PBEsol ΔSCF on r2SCAN+rVV10 geometries run on hydroxyl-covered hexagonal La₂O₃(0001) bearing 10.0 OH groups per square nanometer, C atom (in C6H18N3Ti; bonded to 3 H and N; one of 6 alike) of the adsorbed product of the step O-H* + Ti(NMe2)4 → O-Ti(NMe2)3* + HNMe2, coverage = 0.83/nm2 (remark: not checked against measurements; one of several forms of this termination; the surface is metastable, as it has a lower form; the product may have lower forms; a little less sure, as it converged slowly) finished: shift of the C 1s binding energy relative to C bonded to 3 H and N in gaseous Ti(NMe2)4, mean over 8 alike atoms = -1.58 eV
PBE0-D3(BJ) on r2SCAN+rVV10 geometries run on glassy LaAlO₃, reaction La-O + HBr → La-Br + H-O of one molecule with one La-O bond, at one 2.79 Å bond chosen for a low-lying TS, where the attacked La has 6 O neighbors and the leaving O has 4 La, at 87°, 127° and 130° to the bond (remark: the same calculation in r2SCAN+rVV10 missed its lab check on reaction energies; a learned potential made the glass; other bonds change too; the search is unsure in glasses with a metal; the molecule falls apart with no barrier; the attacked bond doesn't fully break) finished: reaction energy relative to the gas-phase molecule and the pristine glass (negative = exothermic) = -1.29 eV
DD-PBE0 on HSE06 geometries run on corundum (Al₂O₃), Ca-on-Al substitution, charge state +1, total spin 1, approximate point group C1 finished: integrated spin density summed over all Al sites = -0.04 electrons, integrated spin density summed over all Ca sites = 0.03 electrons, integrated spin density summed over all O sites = 2.01 electrons
ωB97M-V/C-PCM//B3LYP-D4 run on HF₂⁻(aq) with NH₄⁺(aq) cleaving the Si-Si bond of Si(OH)₂-Si on an edge of a ten-atom silicon cluster capped with H modelling a (100) surface, associative mechanism, 3 additional explicit waters, preformed etchant complex at 1 mol/L (remark: this method missed its lab check; the change with temperature is unreliable) finished: log10 k (Eyring, per bond, k in s⁻¹, 80 °C, 1 M preassociated etchant) = 2.6
r²SCAN run on HfZrO4 (space group Pc), Ta on Hf's site next to Y on Hf's site, polar orthorhombic phase, Hf and Zr in alternate (001) planes, charge 0, atom: Y with 7 O at 2.15 to 2.35 Å, part of the defect finished: net Bader charge on Y in the ground state = 2.24 e
rev-vdW-DF2 run on SiH₂I₂* → SiH₂I* + I* on Si-terminated Mo₃Si(110) with 8.9 Si/nm² preadsorbed, in-plane cell area 1.35 nm² (remark: not checked against measurements) finished: ΔE_rxn (species adsorbed separately) = -1.12 eV
ωB97M-V/SMD//B3LYP-D4 run on Si-Si bond cleavage in SiH₂F-SiH₃ (a cluster model of silicon) by OH⁻ in aqueous solution, plus 3 explicit H2O, etchant conc. 1 M, proceeding associatively on a path other than the lowest found (remark: this method missed its lab check; rough, as a constrained structure stands in for a saddle) finished: maximum Gibbs energy rise from the reactants or any minimum to a later transition state at 25 °C = 31.7 kJ mol⁻¹
binary-encounter-Bethe (BEB) theory on G0W0 levels//ωB97X-D3(BJ) run on gaseous PH2(tBu), name: (tert-butyl)phosphine (remark: not checked against measurements) finished: electron-impact ionisation rate coefficient for Maxwellian electrons at kT = 2 eV = 4e-16 m³/s, electron-impact ionisation rate coefficient for Maxwellian electrons at kT = 3 eV = 3.3e-15 m³/s, electron-impact ionisation rate coefficient for Maxwellian electrons at kT = 5 eV = 2.2e-14 m³/s, electron-impact ionisation rate coefficient for Maxwellian electrons at kT = 10 eV = 1.2e-13 m³/s
optB86b-vdW run on AbA–BcB stacking of bilayer MoSSe with its Se-Mo-S sheets in Se-to-Se contact, biaxial strain ε = -4%, site order: bottom to top, uppercase = anion (remark: not checked against measurements) finished: valence band maximum with respect to the top-surface vacuum level = -6.053 eV, conduction-band minimum (CBM) measured from the upper-surface vacuum level = -4.808 eV
r²SCAN run on cubic niobium carbide NbC (space group Fm3̄m, no. 225), In-on-C substitution finished: In Bader charge = -0.38 e, local magnetic moment on In = 0 μB, relaxation volume = 17.4 Å3, minimum In-Nb distance = 2.53 Å, minimum In-C distance = 3.18 Å
rev-vdW-DF2//r2SCAN+rVV10 run on Si0.5Ge0.5(100)-(2×1), with one H on each dimer atom, etch step H2O2(g) → H2O (near the surface, with no covalent bond to it) + O (on the site's neighbour Ge and a further Ge), with the surface's Ge-Ge parted (the first reaction of H2O2 near the Si-Ge back bond of (*Ge)(*GeH)(*Si)SiH), near the site: one Ge that starts bonded to Si at 2.40, Ge at 2.43, Ge at 2.45 and Ge at 2.45 Å, 1.22 nm² cell (remark: r2SCAN+rVV10 missed its lab check on barriers; a structure isn't fully relaxed; another bond may react more easily; one random arrangement of the alloy) finished: Ea (reverse) = 1.94 eV
binary-encounter-Bethe (BEB) theory on G0W0 levels//ωB97X-D3(BJ) run on gaseous RuCl2Br2, name: dibromodichlororuthenium (remark: not checked against measurements) finished: electron-impact ionisation rate coefficient for Maxwellian electrons at kT = 2 eV = 5.7e-16 m³/s, electron-impact ionisation rate coefficient for Maxwellian electrons at kT = 3 eV = 4.8e-15 m³/s, electron-impact ionisation rate coefficient for Maxwellian electrons at kT = 5 eV = 3.1e-14 m³/s, electron-impact ionisation rate coefficient for Maxwellian electrons at kT = 10 eV = 1.6e-13 m³/s